Calculated properties

HSE06-D3(BJ)//r2SCAN+rVV10 with a CCSD(T) cluster correction gives the etch step (*O)SiF(CH3)2 + HCl(g) → *OH + SiClF(CH3)2(g) (HCl breaking the last Si-O back bond) on α-cristobalite SiO2(101) surface with 4.9 single silanols/nm² (cell area 1.63 nm²) (remark: r2SCAN+rVV10 missed its lab check on barriers) an activation energy Ea with respect to the adsorbed reactant state of 1.37 eV, a barrier height relative to the separated reactants of 0.99 eV and a reverse activation energy relative to the adsorbed products of 0.92 eV.